- α-cristobalite SiO2(101) with 4.9 single silanols per nm², band of the antisymmetric Ru-C stretch of CH bonded to two C and Ru (mixed with the skeletal bend at CH bonded to two C and Ru; one mode per cell) at the reacting site before the step O-Ru(C5H5)* + H2O → O-Ru(OH)* + CpH (earlier: RuCp2 binds at O-H and loses Cp as CpH), 1.6 nm² cell: r2SCAN+rVV10 mean length of the bonds involved in the stretch 2.087 Å, Cartesian spring constant between the bonded atoms along the internuclear axis 9.7 eV/Å², relative contribution of the named vibration to the band 69 %